Calculated properties

Compound  Space group  Case  Functional  Remark  Formation energy [eV]
SrAu$_{10}$Zn$_2$  No. 2  neutral interstitial Zn (Zn$_\text{i}$), 26-atom supercell, elemental reference states  r²SCAN+D3(BJ)-ATM+SOC  doubtful: it includes the strain energy of another functional's geometry  0.34
Ga$_4$Al$_6$P$_5$Sb$_5$  No. 1  neutral P vacancy (VP) (site 1 of 5), 40-atom supercell, elemental reference states  r²SCAN+D4  doubtful: it includes the strain energy of another functional's geometry  4.06
IrAg$_2$CuAl$_4$  No. 156  neutral Ag-on-Al antisite (AgAl) (next to 3 Ir), 32-atom supercell, elemental reference states  SevenNet-0 (machine-learned potential)  -  1.59
Mg$_8$Rh$_2$Au  No. 2  neutral interstitial H (H$_\text{i}$), 33-atom supercell, elemental reference states  DFT (PBEsol)  -  -0.36
RuFeTe4  P2/m  neutral Te vacancy (4-fold site), 24-atom cell, from the pure elements  DFT-LDA  doubtful: it includes the strain energy of another functional's geometry  4.03
TiNi$_2$Al  No. 194  neutral Ti vacancy (VTi), 32-atom supercell, elemental reference states  HSE06 hybrid DFT  doubtful: it includes the strain energy of another functional's geometry  4.26
Ta$_2$NbWS$_8$  No. 156  neutral Nb vacancy (VNb), 48-atom supercell, elemental reference states  r²SCAN+SOC  doubtful: it includes the strain energy of another functional's geometry  5.96
TaNbW$_2$Se$_8$  No. 156  neutral W vacancy (VW) (site 1 of 2), 36-atom supercell, elemental reference states  rev-vdW-DF2  doubtful: it includes the strain energy of another functional's geometry  4.60
La$_3$Se$_2$S  No. 164  neutral interstitial Kr (Kr$_\text{i}$), 24-atom supercell, elemental reference states  OFR2  doubtful: it includes the strain energy of another functional's geometry  5.27
BaAlBO$_3$F$_2$  No. 176  neutral Al vacancy (VAl), 48-atom supercell, elemental reference states  r2SCAN meta-GGA  -  12.84
HfZrSn$_2$S$_8$  No. 12  neutral Zr-on-Sn antisite (ZrSn), 24-atom supercell, elemental reference states  optB88-vdW  -  -4.10
CaAg$_3$Ga$_2$  No. 191  neutral Ga-on-Ag antisite (GaAg), 36-atom supercell, elemental reference states  PET-MAD-S 1.6 (machine-learned potential)  -  0.01
ordered Ag$_3$In$_{0.5}$Al$_{0.5}$  No. 123  neutral Ag vacancy (VAg) (next to 8 Ag and 4 Al), 32-atom supercell, elemental reference states  OFR2  doubtful: it includes the strain energy of another functional's geometry  0.81
Ba$_2$Au$_5$Ge$_3$  No. 115  neutral interstitial Ar (Ar$_\text{i}$), 30-atom supercell, elemental reference states  PET-OMat-S (machine-learned potential)  -  3.44
AlBiO4 (aluminum bismuth oxide)  Cmmm, #65  neutral antisite aluminum on the bismuth sublattice, relative to the pure elements, supercell of 24 atoms  PBEsol+D3(BJ)  doubtful: it includes the strain energy of another functional's geometry  -3.45
Ga$_2$Al$_2$N$_3$As  No. 8  neutral Al-on-Ga antisite (AlGa) (site 4 of 4), 32-atom supercell, elemental reference states  r²SCAN+SOC  doubtful: it includes the strain energy of another functional's geometry  -1.18
Na2NiCrF7  Imma  neutral Ni-on-Cr antisite, 44-atom cell, from the pure elements  optPBE-vdW  not the ground state; doubtful: it includes the strain energy of another functional's geometry  3.90
SrHfV$_2$O$_8$  No. 2  neutral O vacancy (Vac$_\text{O}$) (site 2 of 3), 36-atom supercell, elemental reference states  MS0  doubtful: it includes the strain energy of another functional's geometry  4.74
TaCo  No. 194  neutral Co-on-Ta antisite (CoTa) (16-fold site), cobalt-rich, 36 atoms/cell  r²SCAN+rVV10  doubtful: it includes the strain energy of another functional's geometry  1.00
AgCu2  Fd-3m  neutral Cu vacancy, 24-atom cell, Ag-rich  DFT-LDA  doubtful: it includes the strain energy of another functional's geometry  1.34
Pb$_2$Cd$_2$S$_3$Te  No. 1  neutral Cd-on-Pb antisite (CdPb) (next to 5 S and 1 Te), 32-atom supercell, elemental reference states  SevenNet-0 (machine-learned potential)  -  0.31
RuPt4Cu2Al  P4/mmm  neutral Al-on-Cu antisite (next to 4 Al and 8 Pt), 32-atom cell, from the pure elements  DFT (PBEsol)  -  -1.61
Ag5Se  P-62m  neutral Ag vacancy (next to 10 Ag and 2 Se), 36-atom cell, Ag-rich  DFT (PBEsol)  doubtful  0.57
Sc4PSe2S  P2/m  neutral Se-on-S antisite, 32-atom cell, from the pure elements  r²SCAN+SOC  doubtful: it includes the strain energy of another functional's geometry  0.69
BaMg2MnSe4  Cmcm  neutral Se vacancy (next to 3 Mg and 1 Mn), 32-atom cell, from the pure elements  MACE-MPA-0 (machine-learned potential)  -  3.17
Sc$_4$In$_2$O  No. 139  neutral In-on-Sc antisite (InSc) (10-fold site), 35-atom supercell, elemental reference states  r2SCAN meta-GGA  -  1.09
GeSi4O10  F222  neutral Si vacancy, 30-atom cell, from the pure elements  r2SCAN meta-GGA  doubtful: two programs disagree under PBEsol  14.12
Zr$_2$AuAl$_3$  No. 166  neutral Al-on-Au antisite (AlAu), 48-atom supercell, elemental reference states  DFT (PBEsol)  -  0.53
Rb$_2$Ag$_2$ZrSe$_2$Te$_2$  No. 5  neutral Se-on-Ag antisite (SeAg) (site 2 of 2), 36-atom supercell, elemental reference states  rVV10  doubtful: it includes the strain energy of another functional's geometry  1.17
InAl$_3$N$_3$P  No. 6  neutral P vacancy (VP), 32-atom supercell, elemental reference states  SevenNet-l3i5 (machine-learned potential)  -  2.87
SrLaAg$_2$Ge$_2$  No. 164  neutral Sr vacancy (VSr), 24-atom supercell, elemental reference states  PET-OMat-S (machine-learned potential)  -  3.18
HfCrAl$_4$  No. 51  neutral interstitial N (N$_\text{i}$), 24-atom supercell, elemental reference states  r2SCAN meta-GGA  doubtful  -1.19